{"compound": "surface reaction SiH4* + I* → SiH3* + HI* on the Si-terminated Mo5Si3(110) surface", "method": "r²SCAN+rVV10//rev-vdW-DF2", "remark": "not checked against measurements", "ΔEr (each adsorbed species calculated separately) [eV]": 1.35}
{"compound": "Cl/Cu(100) at a coverage of 3.9 atoms/nm²", "system": "recoil ejection of Cu from the surface, Cu pushed directly away from the surface along its normal, 8 Cu-Cu and 1 Cu-Cl bonds holding it, 1.69 Å beneath the uppermost atom, 1.01 nm² cell at 0 K", "method": "r²SCAN molecular dynamics", "remark": "this method missed its lab check on differences between elements' cohesive energies; it probably has to squeeze past another atom; from the kinematics of one elastic head-on hit from behind, so not a sputtering threshold", "incident He ion energy Ei at which T_max reaches the recoil threshold [eV]": 23.7, "incident Ne ion energy Ei at which T_max reaches the recoil threshold [eV]": 7.21, "incident Ar ion energy Ei at which T_max reaches the recoil threshold [eV]": 5.57, "incident Kr ion energy Ei at which T_max reaches the recoil threshold [eV]": 5.38, "incident Xe ion energy Ei at which T_max reaches the recoil threshold [eV]": 6.00, "electron beam energy at the knock-on threshold [keV]": 135}